Calculations on CuNb2F14 (C2) with HSE06 yield a calculated band gap of 2.49 eV.
With HSE06, we obtain for Li3YN2 (Ia-3, cubic) a calculated band gap of 3.01 eV.
With r2SCAN+rVV10, we obtain for NaPaSb2 (R-3m, rhombohedral) a calculated band gap of 0.86 eV.
With HSE06, we obtain for LuAg3Sb2S6 (R-3, rhombohedral) a calculated band gap of 2.02 eV.